Computed values

B2 TiCo [Pm-3m], (221) surface by r2SCAN -> work function 3.59 eV